Q: What does GGA-PBEsol give for PtNi2Ge4 [#166]?
A: The volume is 15.1 A^3/atom.

Task: estimate the HSE result for HgHfF6 [R-3].
Answer: theoretical Eg^dir 6.457 eV

Task: estimate the BLYP result for InGa3P4 [Amm2] (remark: doubtful: it includes the strain energy of another functional's geometry).
Answer: formation enthalpy -0.36 eV/atom

Task: estimate the GGA-PBEsol result for Cd2PbS2Te [#44] (remark: doubtful: it relaxed to a cell whose proportions differ from the given one's by over 8%; without LO-TO splitting).
Answer: highest-frequency Γ mode without LO–TO splitting 297 cm⁻¹

Q: What does r²SCAN+D3(BJ)-ATM+SOC give for Na3LuBrCl5 [#1]?
A: The formation enthalpy is -2.29 eV/atom.

Task: estimate the GGA-PBEsol result for BSiAsN4 [R3] (remark: without LO-TO splitting).
Answer: highest-frequency Γ mode without LO–TO splitting 1264 cm⁻¹

Task: estimate the r²SCAN result for ZnS (zinc sulfide) [#186] (-0.5% uniaxial strain along [1-100]).
Answer: strain energy 0.155 meV per atom and uniaxial normal stress (compression negative) -0.512 GPa

Q: What does HSE give for Cs3Au2Br [#71] (remark: without LO-TO splitting)?
A: The highest-frequency Γ mode without LO–TO splitting is 68 cm⁻¹.